Crystal, Symmetry, Case, Functional, Remark, Result
"initially bare Mo(110), after adsorbing 3.6 S per nm²", -, 0.84 nm² cell, r2SCAN+rVV10, -, mean atoms-in-molecules (AIM) charge by Bader partitioning for added S with Mo coordination number 4 -0.90 e; mean S-Mo bond length for added sulfur bonded to 4 Mo 2.578 Å
anatase (titania), -, "Fe on the Ti site, charge +1, spin 3/2, about D2d symmetry, nucleus: O with 3 Ti at 1.93 to 1.97 Å, 4.24 Å from the atom with the most spin, mean of 8 alike", r2SCAN on HSE06 geometries, "a lower, rearranged state exists", electric quadrupole interaction constant eQV_zz/h of O-17 -0.99 MHz; net unpaired spin inside the atomic Voronoi polyhedron 0.003 electrons
amorphous form of In₂O₃, -, "O atom (bonded to 4 In; 2.54 Å from the defect) at an O vacancy (charge 0; the missing O was bonded to 4 In; nearest metals In at 1.6 Å, In at 1.8 Å, In at 2.2 Å, In at 2.5 Å and In at 3.6 Å)", HSE06 on r2SCAN geometries, such values missed their lab check; a learned potential made the glass, oxygen-17 quadrupolar coupling C_Q 2.51 MHz
oxygen interstitial close to the amorphous HfO₂/amorphous SiO₂ interface, -, "1.8 Å into the amorphous HfO2 from interface 2, bonded to 4 Hf at charge +2, bonded to 2 Hf + 1 Si at charge -2", TASK, one site in one model; includes a wider rearrangement of the stack; the defect moves or rebonds away from this site; not converged with the cell's size; the same calculation in HSE06 missed its lab check, U_eff (q = +1) -0.38 eV; U_eff (q = 0) 0.54 eV
Ti2GaC MAX phase, P63/mmc, r2SCAN structure, r2SCAN + Boltzmann transport with a constant relaxation time, this method missed its lab check on Hall coefficients for a constant mean free path; the mean Hall coefficient's sign depends on the scattering that is assumed; so anisotropic that a polycrystal's value can lie far from the mean, "initial slope dρ_H/dB of the ordinary Hall resistivity for B ∥ a at 295 K (negative if electron-like) -3.49 ×10⁻¹⁰ m³/C; ordinary weak-field Hall coefficient at 295 K with the field along the c axis (negative for electron-like carriers) 0.826 ×10⁻¹⁰ m³/C; ordinary RH at 295 K (low-field limit, directional average, negative if electron-like) -2.05 ×10⁻¹⁰ m³/C"
cubic tungsten, "Im-3m, no. 229", Cd substituting for W at the unstable stacking fault for 1/2[1-11] slip on (110), PBEsol on r2SCAN geometries, not checked against measurements; the reference site may not be converged, segregation energy at the site closest to the fault plane (negative = bound) -0.875 eV
atomic Cl adsorbed on α-cristobalite SiO2(101) with 4.9 OCH3 per nm², -, "coverage 0.61 per nm², reacted: CH3Cl (with CH3 from the surface, unbound)", HSE06-D3//r2SCAN+rVV10, not checked against measurements; other products may be lower, reactive adsorption energy E_ads vs. gas-phase adsorbate (more negative = stronger binding) -0.86 eV
the gas-phase dissociative ionization e⁻ + Rh(CO)3(NO) → Rh(CO)2(NO) + CO⁺ + 2 e⁻, -, -, PBE0-D3(BJ)//ωB97X-D3(BJ), not checked against measurements, thermodynamic energy threshold E_thr at 0 K 15.01 eV
amorphous oxide with a metal composition of In:Ga:Zn = 1:3:2, -, "O atom (bonded to 2 Ga and 1 Zn at 1.81 to 2.02 Å), pristine, quenched model 4", r2SCAN with semicore states, such values missed their lab check; a learned potential made the glass, oxygen-17 quadrupolar coupling C_Q 5.57 MHz
gas-phase dissociative ionization e⁻ + Hf(CH2tBu)Cl3 → HfCl3⁺ + CH2tBu + 2 e⁻, -, -, ωB97M-V//ωB97X-D3(BJ), not checked against measurements, thermodynamic energy threshold E_thr at 0 K 11.09 eV
"loss of one H atom from adsorbed CH₃CH₂OH to the Cu(111) surface, leaving CH₃CH₂O* and H*", -, -, RPBE//rev-vdW-DF2, -, transition-state energy referenced to the vapour-phase reactant 1.47 eV
melt-quenched amorphous InGaZnO₄ (quench rate 3 K/ps), -, "O atom (bonded to 1 In, 1 Ga and 1 Zn at 1.79 to 2.10 Å), pristine, quenched model 3", HSE06 on r2SCAN geometries, such values missed their lab check; a learned potential made the glass, oxygen-17 quadrupolar coupling C_Q 4.94 MHz
gaseous Sn(CH2Ph)Cl3⁺, -, "doublet, cation of: (benzyl)trichlorotin", ωB97X-D3(BJ), -, minimum Hirshfeld spin population on any Cl atom 0.01; highest Hirshfeld atomic spin density on any Cl atom 0.03
5-layer stack of GaSe in AbbA BccB AbbA BccB AbbA stacking, -, "stacking notation starts at the bottom, capitals mark anions", r2SCAN+rVV10, not checked against measurements, areal binding energy per interlayer interface 15.05 meV Å⁻²; electrostatic potential difference (vacuum above minus vacuum below) 0.0 mV; vertical 2D polarization (up is positive) 0.000 pC/m
"As dangling bond (backed by one Al, one Ga and one In) with added OH near the interface of Al2O3 on As-terminated In0.5Ga0.5As(001)", -, "depth 0.8 Å in In₀.₅Ga₀.₅As from interface 2, between its lower As-terminated (001) face and Al₂O₃", HISS, "one site in one model; the defect moves or rebonds away from this site; the site was built around H, so may be tight; a lower structure may be missing; the passivant doesn't stay bonded at the defect; not checked against measurements", "passivation reaction energy (negative if exothermic) exchanging atoms with O2 molecules and H2 molecules (Fermi level at mid-gap of In0.5Ga0.5As) -3.05 eV; passivation reaction energy (negative if exothermic) from H2O, releasing 1/2 H2 (Fermi level at mid-gap of In0.5Ga0.5As) -0.29 eV"
SiCl₄ on monoclinic ZrO₂(001) after fluorination to 7.5 bridging F per square nanometre, -, 0.93 intact molecules per nm², rev-vdW-DF2//r2SCAN+rVV10, "not checked against measurements; at best metastable, as a reacted form is lower in r2SCAN+rVV10", adsorption energy E_ads (negative = exothermic) -0.42 eV
"near-interfacial V_O in an amorphous HfO₂/In₃GaZn₂O₈ bilayer, both layers amorphous", -, "5.0 Å deep in the a-In₃GaZn₂O₈ layer measured from interface 1, bonded to 3 Ga and 1 Zn", DFT-HSE06, one site in one model; one charge is only metastable; the glass itself may hold the carrier; the defect moves or rebonds away from this site; a lower structure may be missing; this method missed its lab check, "ε(+2/0) − E_VBM, a-In₃GaZn₂O₈ 3.08 eV; separation between the amorphous In₃GaZn₂O₈ conduction-band edge and the +2/0 trap level, EC − Et -0.82 eV; ε(+2/0) − E_VBM, a-HfO₂ 3.29 eV; separation between the amorphous HfO₂ conduction-band edge and the +2/0 trap level, EC − Et 2.26 eV"
amorphous In-Ga-Zn oxide (In:Ga:Zn = 1:1:4), -, "O atom (bonded to 1 Ga and 3 Zn; 3.43 Å from the defect) at an O vacancy (charge 0; the missing O was bonded to 1 In, 1 Ga and 2 Zn; nearest metals Ga at 1.6 Å, Zn at 1.7 Å, In at 2.4 Å, Zn at 2.6 Å and Zn at 3.3 Å)", DFT-r2SCAN, such values missed their lab check; a learned potential made the glass, oxygen-17 quadrupolar coupling C_Q 2.52 MHz; EFG tensor asymmetry 0.54
a-InZnO (In:Zn = 1:1), -, "In atom (neighbours O at 2.06, 2.16, 2.27 and 2.36 Å; H at 1.83 and 2.04 Å; nearest metal Zn at 3.38 Å; 1.83 Å from the defect) at an O vacancy holding two H (charge 0; as two H on metals; the missing O was bonded to 4 In; nearest metals In at 2.1 Å, In at 2.1 Å, In at 2.3 Å, In at 2.5 Å and In at 3.5 Å)", LAK ΔSCF on r2SCAN geometries, not checked against measurements; a learned potential made the glass; includes a lasting rearrangement of the glass, indium 3d core-level binding energy minus its mean value in the film without defects -0.03 eV
gas-phase dissociative electron attachment e⁻ + SbH2(tBu) → SbH(tBu) + H⁻, -, -, PBE0-D3(BJ)//ωB97X-D3(BJ), not checked against measurements, thermodynamic energy threshold E_thr at 0 K 2.14 eV
uncovered (0001) face of ruthenium, -, "C atom (in C5H16NSi2; bonded to 3 H and Si; one of 5 alike) of reacted SiMe3(NHSiMe3) (split into C5H16NSi2 (on Ru) and CH3 (on Ru)), coverage = 0.99/nm2", r2SCAN ΔSCF on r2SCAN+rVV10 geometries, not checked against measurements; other products may be lower, "core-level C 1s binding-energy shift (relative to C bonded to 3 H and Si in gaseous SiMe3(NHSiMe3), after adding the adsorbate-free surface's work function) -0.48 eV; initial-state part of the C 1s shift (relative to C bonded to 3 H and Si in gaseous SiMe3(NHSiMe3), after adding the adsorbate-free surface's work function) 1.57 eV; final-state (screening) part of the C 1s shift (relative to C bonded to 3 H and Si in gaseous SiMe3(NHSiMe3), after adding the adsorbate-free surface's work function) -2.05 eV"
h-BN, P63/mmc, "O on N's site next to a vacancy of B, at the measured lattice, charge -2", DFT-r2SCAN, such values missed their lab check, "initial-state EB(defective) − EB(pristine) for N 1s, averaged over 2 atoms 2.3 Å from the defect center -2.96 eV; N 1s XPS binding energy shift from the pristine host (initial-state approximation, one atom 2.5 Å away from the defect center) -1.30 eV; N 1s XPS binding energy shift from the pristine host (initial-state approximation, one atom 2.6 Å away from the defect center) -1.28 eV; N 1s XPS binding energy shift from the pristine host (initial-state approximation, one atom 3.0 Å away from the defect center) -2.11 eV; initial-state N 1s ΔBE referenced to the defect-free host (1 atom, distance to defect center 3.1 Å, algebraic minimum over 2 nonequivalent sites at that distance) -2.11 eV; initial-state ΔEB(N 1s) w.r.t. perfect crystal (avg. of 2 atoms at r = 3.1 Å from defect center, higher-valued of 2 site types at this r) -1.17 eV"
amorphous In-Zn oxide (In:Zn = 1:3), -, "O atom (bonded to 1 In and 2 Zn; 2.68 Å from the defect) at an O vacancy holding two H (charge +2; as one H on metal and a hydroxyl; the missing O was bonded to 1 In and 3 Zn; nearest metals Zn at 1.9 Å, Zn at 1.9 Å, In at 2.4 Å, Zn at 2.5 Å and Zn at 3.0 Å)", DFT-r2SCAN, "not checked against measurements; a learned potential made the glass; without the cell's charged background, about 0.2 eV higher per unit of positive charge; with the core hole its sign may differ", initial-state oxygen 1s core-electron binding energy minus its mean value in the film without defects -0.03 eV; defect-induced initial-state shift in the O 1s binding energy of the same atom 0.50 eV
clean (100)-oriented TiN surface, -, "reaction Ru(tmm)(CO)3 → Ru(tmm)(CO)2* + CO* (Ru(tmm)(CO)3 = tricarbonyl(trimethylenemethane)ruthenium) at a full inhibitor layer of thiophene (bound by thiophene → C4H3S* + ½ H2; 3.9 per nm²), 1.78 nm² surface unit cell", r2SCAN+rVV10, not checked against measurements; other bonds change too, ΔEr for forming the adsorbed products from the non-interacting reactants 0.78 eV